Simulation summary

appearance of Cl⁺ from gaseous ZnCl(NC4H8) under electron impact (co-products: Zn(NC4H8) + 2 e⁻), ligand: pyrrolidino by ωB97M-V//ωB97X-D3(BJ) (remark: not checked against measurements) -> thermochemical threshold energy at 0 K 17.60 eV
the gas-phase ion-pair formation e⁻ + HfCl2Br → HfCl2⁺ + Br⁻ + e⁻ by ωB97M-V//ωB97X-D3(BJ) (remark: not checked against measurements) -> thermochemical threshold energy at 0 K 8.71 eV
gas-phase dissociative electron attachment e⁻ + ZnH(NEt2) → Zn(NEt2)⁻ + H by ωB97M-V//ωB97X-D3(BJ) (remark: not checked against measurements) -> thermochemical threshold energy at 0 K 2.21 eV
gas-phase dissociative electron attachment e⁻ + Ni(dmamp) → Ni⁻ + dmamp, dmamp: 1-dimethylamino-2-methyl-2-propoxo by PBE0-D3(BJ)//ωB97X-D3(BJ) (remark: not checked against measurements; the double hybrid and the other functionals disagree) -> thermochemical threshold energy at 0 K 2.41 eV
the gas-phase dissociative electron attachment e⁻ + GaCl3(NH3) → GaCl2(NH3)⁻ (as loosely held pieces) + Cl by CCSD(T)//ωB97X-D3(BJ) (remark: not checked against measurements) -> thermochemical threshold energy at 0 K 2.11 eV
Cl atom elimination from CoCl3 upon gas-phase electron capture to leave the CoCl2⁻ anion by B2GP-PLYP-D3(BJ)//ωB97X-D3(BJ) (remark: not checked against measurements; spin-contaminated) -> thermochemical threshold energy at 0 K -1.05 eV
gas-phase dissociative ionization e⁻ + SnMeCl2 → SnMeCl⁺ + Cl + 2 e⁻ by PBE0-D3(BJ)//ωB97X-D3(BJ) (remark: not checked against measurements) -> thermochemical threshold energy at 0 K 11.02 eV
gas-phase dissociative ionization e⁻ + SnH3(iPr) → SnH2(iPr) + H⁺ + 2 e⁻ by CCSD(T)//ωB97X-D3(BJ) (remark: not checked against measurements) -> thermochemical threshold energy at 0 K 16.82 eV
gas-phase ion-pair formation e⁻ + SiMe2(OEt) → SiMe2⁻ + OEt⁺ (rearranged) + e⁻ by CCSD(T)//ωB97X-D3(BJ) (remark: not checked against measurements) -> thermochemical threshold energy at 0 K 9.64 eV
gas-phase dissociative electron attachment e⁻ + (CH2SiH2)3 → C3H11Si3 (SMILES [CH]1[SiH2]C[SiH2]C[SiH2]1) + H⁻, parent molecule: 1,3,5-trisilacyclohexane by r²SCAN-D4//ωB97X-D3(BJ) (remark: not checked against measurements) -> thermochemical threshold energy at 0 K 3.31 eV
gas-phase dissociative electron attachment e⁻ + ZrPhCl3 → ZrCl3⁻ + Ph by B2GP-PLYP-D3(BJ)//ωB97X-D3(BJ) (remark: not checked against measurements; a ground state's spin is unsure; spin-contaminated) -> thermochemical threshold energy at 0 K 2.30 eV
the gas-phase dissociative electron attachment e⁻ + LaO → La + O⁻ by CCSD(T)//ωB97X-D3(BJ) (remark: not checked against measurements; includes a large, rough spin-orbit shift; spin-contaminated; an atom's spin-orbit lowering may be too small) -> thermochemical threshold energy at 0 K 6.53 eV